Compound, Symmetry, System, measured, Method, Remark, Result
(-111)-oriented monoclinic HfO2 after surface hydroxylation (2.3 × 10¹⁴ terminal and 2.3 × 10¹⁴ bridging OH groups/cm²), -, "Si atom (in Cl5Si2; bonded to 2 Cl and Si, and to O of the surface) of reacted Si2Cl6 (split into Cl5Si2 (on Hf and O) and Cl (on Hf)), at a coverage of 0.76/nm²", -, r2SCAN on r2SCAN+rVV10 geometries, other products may be lower, ground-state QTAIM charge of Si 2.22 e; q_Bader(Si) with the core hole (hole charge included) 1.64 e; adsorbate's uptake of Bader electrons in response to core ionisation (overstates the charge transfer) 0.31
amorphous InGaZnO4 (cooled at 270 K/ps), -, "O atom (bonded to 1 Ga and 3 Zn; 3.46 Å from the defect) at interstitial H (charge -1; as a hydroxyl; nearest metals Zn at 2.5 Å, In at 2.5 Å, In at 2.7 Å, Zn at 2.7 Å and Zn at 2.8 Å)", -, LAK on r2SCAN geometries, "such values missed their lab check; a learned potential made the glass; the structure isn't a minimum in HSE06; it may ionize in a larger cell; metals trap two of the electrons, and in HSE06 such forms are almost never as stable as charge +1; includes a lasting rearrangement of the glass", ¹⁷O QCC (C_Q) -2.80 MHz
self-trapped hole center in the peroxide configuration (q = +2) in amorphous In-Ga-Zn oxide (5:1:3 cation ratio), -, "on atoms within a few Å of an O site at the top of the valence band, originally bonded to Zn at 1.95 Å, Zn at 2.05 Å, In at 2.15 Å, In at 2.19 Å", -, DD-PBE0, "a learned potential made the glass; not checked against measurements, and a related check on crystals missed; one site in one model", trap depth Ec − Et (2+/0) 1.78 eV; trap level Et − Ev (2+/0) 1.19 eV
dinickel silicide, Pnma, "(101) surface plane, outer planes as cut: Ni/Si/Ni/Ni at depths of 0.0/0.3/0.5/0.6 Å, axes: 5.0 × 3.7 × 7.0 Å", Ni2Si (Pnma): work function 4.94 eV, rev-vdW-DF2, not checked against measurements, work function 5.09 eV
gaseous CoBr(CO)2, -, name: bromodicarbonylcobalt, -, PBE0-D3(BJ)//ωB97X-D3(BJ), not checked against measurements, VIE 8.88 eV; adiabatic IE 8.58 eV; E(neutral) − E(anion) with both at the neutral equilibrium geometry 1.41 eV; adiabatic electron affinity EA_ad 1.79 eV; anion vertical electron detachment energy (VEDE) 2.05 eV
Si2CN4, Aea2, "O on N's site, on the 8b site with 1 C neighbours at a mean 1.21 Å, with the pure elements as reservoirs", -, rev-vdW-DF2 with HSE06 band edges, not checked against measurements, ΔHf (EF = E_VBM + Eg/2) -0.36 eV; stable charge state q at midgap EF 0.00 e
NH adlayer on the Si-terminated C49-TiSi2(021) surface (a < c < b), -, supercell area of 1.36 nm², -, optB88-vdW//rev-vdW-DF2, not checked against measurements; the surface itself rearranges; lies above a mixture of thinner and denser layers in rev-vdW-DF2, "mean reaction energy per adsorbate for forming the adlayer from NH3(g) and H2(g), at 9.6 nm⁻² -0.62 eV; mean reaction energy per adsorbate for forming the adlayer from NH3(g) and H2(g), at 11.1 nm⁻² -0.57 eV"
bare Mo(110), -, "Mo(CO)6 adsorbed on a full inhibitor layer of methanesulfonic acid (bound by MeSO3H → CH3SO3* + ½ H2; 5.9 per nm²), less one molecule per cell,, 1.54 nm² cell", -, optB88-vdW//r2SCAN+rVV10, not checked against measurements; the reference layer relaxed to a lower form, "molecular adsorption energy, E(surface + molecule) − E(surface) − E(molecule) -0.60 eV"
an O vacancy in amorphous In-Zn oxide (In:Zn = 1:5), -, "150-atom sample no. 1, Fermi level at the conduction band minimum, against ½O2", -, HSE06 hybrid DFT, a learned potential made the glass; not checked against measurements; corrected for the glass's own relaxation, "E_form (q = +2, most stable site) 1.82 eV"
"wurtzite GaN (0001) slab model (space group P63mc, 6 cation layers, no substrate)", -, clean surface, -, r2SCAN+rVV10, "not checked against measurements; unsure, as the film's gap is nearly or fully closed in r2SCAN+rVV10", ΔE_vac (P+ surface minus P− surface) -2.36 eV
gold, Fm-3m, Zr_Au at the unstable stacking fault along the 1/6[11-2] slip path on (111), -, PBEsol on r2SCAN geometries, not checked against measurements, "ΔE_seg (site adjacent to the fault plane, nearest position, negative = segregation favored) 0.047 eV; segregation energy at the lowest-energy site near the fault (negative = bound) -0.006 eV"
bare (101) surface of anatase TiO2, -, "ordered monolayer of the phosphonic acid C8H19O3P (R-PO(OH)2 → RPO3H* + H*, R = octyl, H* on a surface anion), surface density 2.58 molecules per nm², 1 in each cell", -, BEEF-vdW on rev-vdW-DF2 geometries, not checked against measurements, "per-molecule reaction energy ΔEr (from the uncoated surface and gaseous reactant, ΔEr < 0 favorable) -2.17 eV"
free-standing (011) slab of polar orthorhombic (Pca21) ZrO2 with 8 cation layers, -, "polar direction c, 38 Å² surface cell with 2 F⁻ attached to the positive face and 2 O exchanged for F on the negative face", -, r2SCAN+rVV10, the same calculation in HSE06 missed its lab check; it may have no barrier to the lower form; only metastable; the k-mesh can miss a band edge, depth of the bulk valence band maximum below the vacuum level of the positive polar face 6.30 eV; E_vac − E_VBM(bulk) at the negative polar surface 5.99 eV
clean (110) surface of tungsten, -, "reaction Hf(MeCp)2Me(OMe) → C14H19HfO* + H* (by C-H scission; Hf(MeCp)2Me(OMe) = methoxo(methyl)bis(methylcyclopentadienyl)hafnium) at a full inhibitor layer of trimethoxy(propyl)silane (bound by Si(nPr)(OMe)3 → SiC5H13O2* + CH2O* + ½ H2; 2.0 per nm²), surface cell area 1.48 nm²", -, rev-vdW-DF2//r2SCAN+rVV10, "not checked against measurements; a product has no bond to the surface, and might desorb; the reference layer relaxed to a lower form", "reaction energy before product desorption, relative to the separated reactants 0.21 eV"
Sn in place of one Si atom 4.4 Å below the Si-terminated tetragonal MoSi2(112) surface, -, -, -, r2SCAN+rVV10 on rescaled rev-vdW-DF2 geometries, the same calculation in rev-vdW-DF2 missed its lab check on pure metals, "energy change on replacing one silicon atom with tin (source: solid α-tin, sink: solid silicon) 1.89 eV"
fragmentation of an isolated GeH2(SiH3) molecule into GeH2⁻ and SiH3 upon electron attachment, -, -, -, B2GP-PLYP-D3(BJ)//ωB97X-D3(BJ), not checked against measurements, thermodynamic threshold (T = 0 K) 1.09 eV
decomposition step of surface-bound cyclic C(CH2CH3)CH2CH2CH2CH2 to cyclic C(CH2CH3)CH2CH2CH2CH plus adsorbed H on Rh(111), -, -, -, r2SCAN+rVV10//rev-vdW-DF2, the same calculation in rev-vdW-DF2 missed its lab check; the slab's lower magnetic state isn't used, energy barrier for the surface reaction from the adsorbed initial state 0.19 eV
a-InGaZnO (In:Ga:Zn = 1:2:1), -, "O atom (bonded to 1 Ga and 2 Zn; 3.29 Å from the defect) at an O vacancy holding one H (charge +1; as H on metal; the missing O was bonded to 1 In, 2 Ga and 1 Zn; nearest metals Zn at 1.9 Å, In at 2.0 Å, Ga at 2.4 Å, Ga at 2.9 Å and Ga at 3.2 Å)", -, r2SCAN meta-GGA, "not checked against measurements; a learned potential made the glass; includes a lasting rearrangement of the glass; without the cell's charged background, about 0.2 eV higher per unit of positive charge; with the core hole its sign may differ", initial-state chemical shift of the O 1s binding energy from its mean in the defect-free film -0.32 eV; change in the atom's initial-state O 1s binding energy on introducing the defect 0.04 eV
gaseous SnClBr, -, name: bromochlorotin, -, ωB97X-D3(BJ), -, q_Hirshfeld(Sn) 0.46 e; q_Hirshfeld(Cl) -0.24 e; q_Hirshfeld(Br) -0.21 e
amorphous ternary oxide containing indium and gallium in a mole ratio of 1 to 5, -, "O atom (bonded to 3 Ga at 1.88 to 2.05 Å), quenched structure 1, no defects", -, r2SCAN meta-GGA, such values missed their lab check; a learned potential made the glass, ¹⁷O QCC (C_Q) 3.06 MHz; electric field gradient asymmetry parameter 0.47
lanthanum-doped wurtzite GaN (8.33% of cation sites), -, "(0001)-oriented film at +1% biaxial strain, single Ga44La4N48 special quasirandom structure", -, r2SCAN meta-GGA, the same calculation in r2SCAN+rVV10 missed its lab check, "ε∞,⊥ 5.89; high-frequency dielectric constant parallel to the c axis 5.94"
"Hf0.5Zr0.5O2 (polar orthorhombic, No. 29) doped with Al on 3.12% of cation sites and F on 1.56% of anion sites", -, "zero pressure, one Zr16Hf15AlO63F SQS", -, DFT (PBEsol), not checked against measurements, B_VRH 206 GPa; shear modulus (Voigt–Reuss–Hill average) 104 GPa
cobalt metal, Fm-3m, "interstitial C diffusion, ferromagnetic phase", -, r2SCAN on rescaled RPBE geometries, the same calculation in RPBE missed its lab check on diffusivities; this functional tends to overestimate metals' moments, classical energy barrier to three-dimensional migration (no ZPE) 1.65 eV; ZPE-corrected 3D migration barrier (ZPE from RPBE) 1.61 eV
gas-phase reaction MoI4 + H2 → MoHI3 + HI, -, -, -, ωB97M-V//PBE0-D3(BJ), not checked against measurements, "ΔH_298K for the reaction 107.6 kJ mol⁻¹; free energy change ΔG for the reaction at 298 K, 1 bar 92 kJ mol⁻¹; free energy change ΔG for the reaction at 500 K, 1 bar 81 kJ mol⁻¹; free energy change ΔG for the reaction at 700 K, 1 bar 69 kJ mol⁻¹"
adsorbed (CH3)3CNH2 on Si-terminated tetragonal WSi2(112), -, -, -, rev-vdW-DF2, this method missed its lab check on binding energies, harmonic Gibbs free energy of adsorption at 10 Pa and 200 °C -0.06 eV; harmonic Gibbs free energy of adsorption at 10 Pa and 300 °C 0.20 eV; harmonic Gibbs free energy of adsorption at 10 Pa and 400 °C 0.46 eV
sapphire (aluminum(III) oxide), -, "O vacancy adjacent to a Mg dopant on an Al site, charge 0, spin 1/2, about C1 symmetry, nucleus: O with 4 Al at 1.85 to 2.00 Å, 1.96 Å from the atom with the most spin", -, HSE06 hybrid DFT, -, isotropic ¹⁷O hyperfine constant A_iso -36.5 MHz; anisotropic part b of the ¹⁷O hyperfine interaction (A∥ = a_iso + 2b) -5.63 MHz; ¹⁷O quadrupolar coupling constant CQ 2.81 MHz; asymmetry parameter η 0.64; net unpaired spin inside the atomic Voronoi polyhedron 0.038 electrons; integrated s spin density inside the atomic PAW sphere 0.004 electrons
the reaction Co(CH2CHCH2)* + H* → Co* + CH3CHCH2* on Co/Si-terminated CoSi(100), -, -, -, harmonic transition-state theory on RPBE//rev-vdW-DF2, "the saddle is only one stage's, and another may be higher; DFT didn't follow the whole path; the saddle is mainly another motion than the bond's breaking", "log₁₀(k1/s⁻¹), forward step, per site with θ = 1 for each adsorbed reactant, T = 200 °C 3.5; log₁₀(k1/s⁻¹), forward step, per site with θ = 1 for each adsorbed reactant, T = 300 °C 5.2; log₁₀(k1/s⁻¹), forward step, per site with θ = 1 for each adsorbed reactant, T = 400 °C 6.3; log10 of the site-normalized backward rate constant in s⁻¹ at unit coverages, 300 °C 8.2"
V3PN, Cmcm, "r2SCAN structure, axes a < c < b", -, LAK + Boltzmann transport with a constant mean free path, the same calculation in r2SCAN missed its lab check, "ordinary low-field Hall coefficient RH for B ∥ a at 295 K (negative for electrons) -0.413 ×10⁻¹⁰ m³/C; weak-field ordinary Hall coefficient at 295 K with the magnetic field along the b axis -2.18 ×10⁻¹⁰ m³/C; RH (ordinary, B → 0, B ∥ c, T = 295 K, negative if electron-like) -3.10 ×10⁻¹⁰ m³/C; ordinary ⟨RH⟩ (295 K, B → 0, orientation average) -1.90 ×10⁻¹⁰ m³/C"
PSG with a 1:8 P:Si atomic ratio (modeled as Si32P4O74), -, "one H2O molecule, at the migration bottleneck of one glass model, inside a ring with 9 Si, 2 P and 11 O members, centred 1.54 Å from the nearest atom before gas insertion, tightest contact 1.61 Å from guest H to host O", -, r2SCAN on r2SCAN+rVV10 geometries, not checked against measurements; the glass is a bond-switching model, "activation energy of permeability (peak of the lowest-barrier path across the glass, gas-phase reference) 0.41 eV; diffusion energy barrier ΔE_diff (top of the easiest pathway through the glass, with the lowest-energy site as zero) 0.79 eV"
gaseous CoCl2(tmeda), -, name: dichloro(tetramethylethylenediamine)cobalt, -, ωB97X-D3(BJ), -, center–ligand internuclear distance R(Co–Cl) 2.213 Å; center–ligand internuclear distance R(Co–N) 2.130 Å; Cl–Co–Cl angle 131 °; narrowest Cl–Co–N angle 107 °; largest angle subtended at Co by Cl and N 108 °; N–Co–N angle 87 °
"Si(110):H, one H on each top Si atom, after substituting Cl for 2.4 H per nm²", -, "removal of one surface atom as SiCl2(g), 1.25 nm² supercell", -, rev-vdW-DF2//r2SCAN+rVV10, not checked against measurements; an upper bound, "energy cost of removal at the easiest site found, with any ligands abstracted from the surface 4.91 eV"
"the aqueous conversion of [WO2(C6H4O2)(OH)(H2O)]⁻ (distorted octahedral, singlet, ligand bound by 2 phenolic O) to [WO2(C6H4O2)(OH)]⁻ (trigonal bipyramidal, singlet, ligand bound by 2 phenolic O)", -, "balanced by liquid water; ligand, in any protonation state: catecholate", -, PBE0-D3(BJ)/SMD//B3LYP-D4 with no outer waters, not checked against measurements, ΔG⦵ at 25 °C -8.3 kJ mol⁻¹